DFT results

crystal & space group & system & functional & remark & result \\
\hline
C vacancy near the interface of Al$_{2}$O$_{3}$ on the (0001) face of 4H-SiC & - & 1.4 Å into the 4H-SiC from interface 1, the Si face, (0001), of 4H-SiC against Al2O3, at a site bonded to 4 Si, Fermi level at the VBM of 4H-SiC, against graphite & HSE06 & one site in one model; the defect moves or rebonds away from this site; not checked against measurements & E^f (q = +2) 0.53 eV; E^f (q = +1) 2.65 eV \\
amorphous SiO$_{2}$ surface with 4.1 OH groups per nm² & - & band of the C-H stretch of CH bonded to two C and Hf (5 modes per cell) at the reacting site after the step O-H* + (O)2Hf(C5H5)(NMe2)* → (O)3Hf(C5H5)* + HNMe2 (earlier: HfCp(NMe2)3 binds at O-H and loses NMe2 as HNMe2, then the grafted group loses NMe2 as HNMe2 to another O-H), A$_{cell}$ = 1.5 nm² & r²SCAN+rVV10 & such values missed their lab check in r2SCAN+rVV10; one small patch, and a learned potential made the glass; the product may have lower forms & mean harmonic wavenumber weighted by IR intensity 3228 cm-1; anharmonic vibrational frequency in the Morse approximation 3104 cm-1; harmonic wavenumber with deuterium substituted for hydrogen 2396 cm-1 \\
ordered Mg$_{0.5}$Zn$_{0.5}$Se & P$\bar{4}$m2, #115 & Na at the Zn position (Na$_\text{Zn}$), alloy with ordered site occupancies & r²SCAN+rVV10 & - & Bader charge of the Na atom in charge state -1 0.82 e \\
reaction Ni(CH2CHCH2)(Cp)* → Ni(CH2CCH2)(Cp)* + H* on Ni-terminated δ-Ni2Si(100) (axes b < a < c) precovered with 2.9 N(CH3)2 per nm² & - & lateral cell area: 1.05 nm² & RPBE//rev-vdW-DF2 & the layer rearranges into a higher form than its reference, and a lower one may exist; it binds differently on the clean surface & TS energy shift, covered minus clean surface, gas-referenced 2.38 eV \\
H$_{3}$O⁺-mediated Si–N hydrolysis in the SiN_x cluster model SiF$_{3}$-NHSiH$_{3}$ in aqueous acid & - & no further explicit waters, etchant at 1 mol/L, associative path & ωB97M-V/C-PCM//B3LYP-D4 & this method missed its lab check; the change with temperature is unreliable; with so few waters the barrier may be far off; ωB97M-V's Si-N barriers are far below those from measured etch rates & lg(k/s⁻¹) per bond from Eyring theory at 80 °C and c(etchant) = 1 mol/L -1.1; lg(k/s⁻¹) per bond from Eyring theory at 160 °C and c(etchant) = 1 mol/L 1.7 \\
Pd substituting for one Si atom at a depth of 2.6 Å in Si-terminated RhSi(011) (MnP structure) & - & lattice constants ordered b < a < c & RPBE on rescaled rev-vdW-DF2 geometries & the same calculation in rev-vdW-DF2 missed its lab check on pure metals & Pd_Si defect formation energy with chemical potentials from solid Pd and solid Si 2.80 eV; ΔE$_{seg}$ (this site minus the equivalent site at 4.2 Å depth) -0.13 eV \\
copper & Fm$\bar{3}$m, #225 & Mo randomly substituted for Cu, concentration of 2.9 per 100 lattice sites, magnetic moments initialized parallel & r²SCAN on PBEsol geometries & this functional tends to overestimate metals' moments; relaxed without spin & mean absolute local magnetic moment 0.00 Bohr magnetons; maximum absolute atomic magnetic moment 0.40 Bohr magnetons \\
beta-silicon nitride & - & C–vacancy defect pair (C$_\text{N}$–V$_\text{N}$), N sites: CN = 3 to Si, d$_{avg}$ = 1.73 Å, and CN = 3 to Si, d$_{avg}$ = 1.74 Å, M = 0 μB (q = +2), 1 μB (q = +1), metastable at q = +1 & HISS + one-dimensional multiphonon theory with HSE06 coupling & one charge is never the lowest (negative U); from an extrapolated curve; other routes probably dominate; depends on where the coupling is taken; such values missed their lab check badly, and real capture can be far faster & direct non-radiative multiphonon capture cross-section for electrons at room temperature, defect initially in charge state +2 6.4e-22 cm² \\
cobalt & P6$_{3}$/mmc, #194 & isolated [10$\bar{1}$0] wire in vacuum, 1.19 nm in diameter,, 46-atom repeat unit & PBEsol & a lower magnetic state may have been missed & largest local magnetic moment on any atom 1.88 Bohr magnetons; lowest signed atom-resolved magnetic moment (positive along the largest moment) 1.52 Bohr magnetons; summed site magnetic moments Σm_i per 46-atom cell 76.76 Bohr magnetons \\
gallium nitride & P6$_{3}$mc, #186 & (10$\bar{1}$0) cleavage through a layer of substitutional Al on Ga sites, wurtzite, 1.51 Al atoms/nm² (1 per 4 primitive surface cells), charge-neutral supercell, cleaved across an interlayer spacing of 1.84 Å, both faces terminated by Ga and N & r²SCAN+rVV10 on r²SCAN geometries & not checked against measurements & change in the work of rigid separation from the pure host value, per aluminum atom 0.44 eV; maximum traction under rigid separation (estimated at the r2SCAN peak-traction opening) 39.0 GPa; estimated change in peak cohesive stress (σ$_{max}$ − σ$_{max}$,pure)/σ$_{max}$,pure at the r2SCAN peak-traction opening 1.2 % \\
Si(110), with one H on each top Si atom & - & etch step (*Si)(*SiH)2Si• + NF3(g) → (*Si)(*SiH)2SiF + NF2(g) (the dangling bond taking F from NF3), 1.25 nm² cell & r²SCAN+rVV10 & - & ZPE correction to the activation energy from the adsorbed state -0.05 eV; ΔE$_{ZPE}$ of the transition state vs. separated reactants -0.04 eV; ΔZPE for reactant adsorption 0.01 eV; ZPE(separated products) − ZPE(separated reactants) -0.04 eV \\
reaction of GeH(SiH$_{3}$)$_{2}$–OH (model compound for SiGe) with HF and the H$_{3}$O⁺ ion that cleaves the Ge–O linkage in water & - & 3 additional explicit water molecules, 1 M preassociated etchant, associative pathway & ωB97M-V/SMD//B3LYP-D4 & this method missed its lab check; rough, as its top isn't a saddle & largest free energy barrier at 25 °C measured from the reactants or any preceding minimum 11.1 kJ/mol; decadic logarithm of the Eyring–Polanyi rate per bond in s⁻¹ at 25 °C with the pre-formed etchant complex at 1 mol dm⁻³ 10.8 \\